Computed values

1. m-hafnium oxide, Sc_Hf defect, spin-polarized, total moment 2 μB at charge state +1 and 1 μB at charge state 0: HSE06 (remark: the same atoms are lower as another defect; such values missed their lab check) effective vibrational quantum ħΩ at charge +1 along the generalized coordinate Q between charge states +1 and 0 28 meV, Franck–Condon relaxation energy in charge state 0 after a vertical transition from charge state +1 1.16 eV, electron–phonon coupling strength (Huang–Rhys factor) in charge state 0, from the geometry of charge state +1 32, effective vibrational quantum ħΩ at charge 0 along the generalized coordinate Q between charge states +1 and 0 30 meV, emission FWHM at 0 K for electron capture in charge state +1 0.46 eV